DFT results

## SrRuO3 (P63mc)
r2SCAN + spin-orbit coupling results
μ_orb of Ru (spins ∥ c): 0.006 Bohr magnetons
orbital moment per Ru atom (M ∥ a): 0.010 Bohr magnetons

## Ni8PtGe2 (Immm)
r2SCAN + spin-orbit coupling results
orbital moment per Pt atom (M ∥ a): 0.020 Bohr magnetons

## orthorhombic Fe14RuIr (No. 65)
r2SCAN + spin-orbit coupling results
μ_orb of Ru (spins ∥ c): 0.015 Bohr magnetons
μ_orb of Ir (spins ∥ c): 0.025 Bohr magnetons
μ_orb of Ru (spins ∥ b): 0.000 Bohr magnetons
μ_orb of Ir (spins ∥ b): 0.030 Bohr magnetons

## orthorhombic MnAlSiO5 (No. 58)
r2SCAN + spin-orbit coupling results
μ_orb of Mn (spins ∥ b): -0.006 Bohr magnetons

## monoclinic MgMnTe4 (No. 14)
r2SCAN + spin-orbit coupling results
μ_orb of Mn (spins ∥ [1 0 0.63]): 0.031 Bohr magnetons
μ_orb of Mn (spins ∥ b): 0.026 Bohr magnetons

## ScCo2P2 (I4/mmm)
r2SCAN + spin-orbit coupling results
μ_orb of Sc (spins ∥ c): 0.006 Bohr magnetons
μ_orb of Co (spins ∥ c): 0.026 Bohr magnetons
orbital moment per Sc atom (M ∥ a): 0.009 Bohr magnetons
orbital moment per Co atom (M ∥ a): 0.013 Bohr magnetons

## tetragonal FeRh5Zn4 (No. 123)
r2SCAN + spin-orbit coupling results
μ_orb of Fe (spins ∥ c): 0.059 Bohr magnetons
orbital moment per Fe atom (M ∥ a): 0.056 Bohr magnetons

## orthorhombic MnCu5 (No. 65)
r2SCAN + spin-orbit coupling results
orbital moment per Mn atom (M ∥ a): 0.011 Bohr magnetons
μ_orb of Mn (spins ∥ c): 0.010 Bohr magnetons

## tetragonal VNi2Pd (No. 139)
r2SCAN + spin-orbit coupling results
μ_orb of V (spins ∥ c): 0.004 Bohr magnetons

## tetragonal Sc4TiAl3 (No. 123)
r2SCAN + spin-orbit coupling results
μ_orb of Sc (spins ∥ c): -0.003 Bohr magnetons
orbital moment per Sc atom (M ∥ a): -0.002 Bohr magnetons
orbital moment per Ti atom (M ∥ a): -0.016 Bohr magnetons

## tetragonal NiRhIr2 (No. 119)
r2SCAN + spin-orbit coupling results
μ_orb of Ni (spins ∥ c): 0.010 Bohr magnetons
μ_orb of Rh (spins ∥ c): 0.026 Bohr magnetons
orbital moment per Ni atom (M ∥ a): 0.019 Bohr magnetons
orbital moment per Rh atom (M ∥ a): 0.027 Bohr magnetons

## tetragonal Y2CoNi3Si4 (No. 115)
r2SCAN + spin-orbit coupling results
μ_orb of Co (spins ∥ c): 0.047 Bohr magnetons
orbital moment per Co atom (M ∥ a): 0.044 Bohr magnetons